First-principles data

B19 IrMo (space group Pmma), Ir(4f) photoemission peak, reference: iridium, in space group 225
functional: r2SCAN meta-GGA
binding energy relative to the Fermi level: 60.32 eV
BE shift: -0.48 eV
ΔBE (initial-state contribution): -0.64 eV
core-level shift due to final-state effects: 0.16 eV

orthorhombic ZrGe (space group Pnma), Ge(3d5/2) photoemission peak
functional: HSE06 hybrid DFT
binding energy relative to the Fermi level: 28.93 eV

tetragonal PtFe2MnN (space group P4/mmm), N(1s) photoemission peak, reference: TiN, in space group 225
functional: r2SCAN meta-GGA
binding energy relative to the Fermi level: 397.42 eV
BE shift: 0.25 eV
ΔBE (initial-state contribution): 0.33 eV
core-level shift due to final-state effects: -0.09 eV

A15 Nb3Ga (space group Pm-3n), Ga 2p core level, reference: gallium, in space group 64
functional: r2SCAN meta-GGA
binding energy relative to the Fermi level: 1115.62 eV
BE shift: -0.78 eV
ΔBE (initial-state contribution): -0.79 eV
core-level shift due to final-state effects: 0.01 eV